α-cristobalite SiO₂(101) slab bearing 4.9 single silanols (≡Si-OH) per square nanometer of surface, band of the bend of OH bonded to Si (mixed with the Si-O stretch of OH bonded to Si; the higher in wavenumber of 2 such; one mode per cell) at the reacting site before the step O-HfCl3* + N2H4 → O-HfCl2(NHNH2)* + HCl (earlier: HfCl4 binds at O-H and loses Cl as HCl), 1.6 nm² cell by rev-vdW-DF2 (remark: such values missed their lab check in r2SCAN+rVV10) -> band position (harmonic approximation) 895 cm⁻¹
clean Si(001)-2×1, band of the bend of SiH bonded to three Si (2 modes per cell) at the reacting site after the step Ge2H6(g) → Ge2H5* + H* (at neighbouring atoms of two dimers in one row (bare Si and bare Ge)), 2.4 nm² cell by PBEsol (remark: the product may have lower forms) -> harmonic vibrational frequency (intensity-weighted average) 594 cm⁻¹
bare Ir(111), band of the skeletal bend at CH bonded to two C and Pt (mixed with the skeletal bend at Pt bonded to eight C; bend of CH bonded to two C and Pt; one mode per cell) at the reacting site after the step Pt(MeCp)Me3 → C9H15Pt* + H* (Pt(MeCp)Me3 dissociates at a C-H bond of the ring's methyl), 1.0 nm² cell by rev-vdW-DF2 (remark: such values missed their lab check in r2SCAN+rVV10; the product may have lower forms) -> band position (harmonic approximation) 794 cm⁻¹
monoclinic HfO₂, complex formed by a Zr dopant on a Hf site and a Si dopant on a Hf site, charge -1, C1 symmetry, local vibrational mode: the highest of 2, mainly a stretch of O-Si by PBEsol at r2SCAN's lattice (remark: its lab check passed, but had no case like this) -> harmonic wavenumber ν̃ 826 cm⁻¹
bare Mo(110), band of the C-C stretch of CH bonded to two C and Mo (mixed with the bend of CH bonded to two C and two Mo; C-C stretch of CH bonded to two C and two Mo; the 2nd highest in wavenumber of 3 such; one mode per cell) at the reacting site after the step C5H5* → C5H4* + H* (earlier: Cp is adsorbed alone), 1.1 nm² cell by rev-vdW-DF2 (remark: such values missed their lab check in r2SCAN+rVV10; the product may have lower forms) -> band position (harmonic approximation) 1272 cm⁻¹
a-InGaZnO₄ surface at a coverage of 6.9 OH/nm², band of the symmetric Mo-O stretch of O bonded to Mo (one mode per cell) at the reacting site before the step O-MoO2Cl* + H2O → O-MoO2(OH)* + HCl (earlier: MoO2Cl2 binds at O-H and loses Cl as HCl), 1.2 nm² cell by r2SCAN+rVV10 (remark: such values missed their lab check in r2SCAN+rVV10; one small patch, and a learned potential made the glass) -> band position (harmonic approximation) 986 cm⁻¹, ω_harm (D in place of H) 986 cm⁻¹
bare Ru(0001), band of the rock of CH3 bonded to C (the 2nd highest in wavenumber of 5 such; 2 modes per cell) at the reacting site after the step SiH3(NiPr2) → SiH3* + NiPr2*, 1.0 nm² cell by rev-vdW-DF2 (remark: such values missed their lab check in r2SCAN+rVV10; the product may have lower forms) -> harmonic vibrational frequency (intensity-weighted average) 1100 cm⁻¹
bare (0001)-oriented β-Si₃N₄ surface, band of the Si-N stretch of N bonded to two C and Si (mixed with the symmetric N-C stretch of CH3 bonded to N; one mode per cell) at the reacting site after the step SiMe3(NMe2) → SiMe3* + NMe2*, 1.5 nm² cell by rev-vdW-DF2 (remark: such values missed their lab check in r2SCAN+rVV10; the product may have lower forms) -> band position (harmonic approximation) 697 cm⁻¹
AlN(10-10) surface with each top-layer Al capped by one NH₂ and each top-layer N by one H, band of the rock of NH2 bonded to Hf (2 modes per cell) at the reacting site after the step N-H* + N-Hf(NH2)3* → (N)2Hf(NH2)2* + NH3 (earlier: HfCl4 binds at N-H and loses Cl as HCl, then NH3 replaces the grafted group's Cl with NH2, releasing HCl (three times)), 0.9 nm² cell by PBEsol (remark: the product may have lower forms; less sure, as it couples to atoms that were held) -> harmonic vibrational frequency (intensity-weighted average) 553 cm⁻¹
zinc-blende GaAs (space group F-43m), complex formed by a Zn dopant on a Ga site and an O dopant on an As site, charge 0, C3v symmetry, local vibrational mode: the 2nd highest of 2 by PBEsol at r2SCAN's lattice (remark: may lie within the host's longitudinal optical band) -> harmonic frequency calculated in the 64-atom host supercell with one k-point 278 cm⁻¹
fluorinated hexagonal La2O3(0001), with 15.0 F per nm², band of the La-F stretch of F bonded to three La (mixed with the symmetric La-F stretch of F bonded to two La; antisymmetric La-F stretch of F bonded to three La; one mode per cell), 1.2 nm² cell by r2SCAN+rVV10 (remark: such values missed their lab check in r2SCAN+rVV10; one of several forms of this termination; less sure, as it couples to atoms that were held) -> band position (harmonic approximation) 358 cm⁻¹
H/4H-SiC(0001) (1 ML, Si on-top sites), band of the antisymmetric C-H stretch of CH3 bonded to N (the highest in wavenumber of 3 such; 3 modes per cell) at the reacting site after the step Si-H* + Hf(NMe2)4 → Si-Hf(NMe2)3* + HNMe2, 1.0 nm² cell by PBEsol (remark: the product may have lower forms) -> harmonic vibrational frequency (intensity-weighted average) 3033 cm⁻¹
bare Cu(111), band of the symmetric C-H stretch of CH3 bonded to N (2 modes per cell) at the reacting site after the step SiMe3(NMe2) → SiMe3* + NMe2*, 0.9 nm² cell by rev-vdW-DF2 (remark: such values missed their lab check in r2SCAN+rVV10; the product may have lower forms) -> harmonic vibrational frequency (intensity-weighted average) 2836 cm⁻¹
H–Ge(111) (one Ge–H bond per surface Ge), band of the rock of CH3 bonded to N (mixed with the antisymmetric N-C stretch of CH3 bonded to N; the 3rd highest in wavenumber of 3 such; 6 modes per cell) at the reacting site after the step Ge-H* + Hf(NMe2)4 → Ge-Hf(NMe2)3* + HNMe2, 1.2 nm² cell by rev-vdW-DF2 (remark: the product may have lower forms) -> harmonic vibrational frequency (intensity-weighted average) 1050 cm⁻¹
hydroxylated α-Al₂O₃(0001) surface with 15.3 bridging OH groups per nm², gain peak (mostly the O-H stretch of hydrogen-bonded OH bonded to two Al; the higher in wavenumber of 2 such) in the infrared difference spectrum (after less before, reacting groups only, field normal to the surface, 20 cm-1 line width) of the step O-SiMe3* + ZnEt2 → O-ZnEt* + SiMe3Et (earlier: SiMe3(NMe2) binds at O-H and loses NMe2 as HNMe2), 1.4 nm² cell by r2SCAN+rVV10 (remark: such values missed their lab check in r2SCAN+rVV10; the product may have lower forms) -> band position (harmonic approximation) 3751 cm⁻¹